Calculated properties

Sc4Sb3Se [Cmmm] | r2SCAN+rVV10 | E_f -1.31 eV/atom
Ta18Ga6BC5 [C2/m], no spin | r2SCAN | E_f -0.55 eV/atom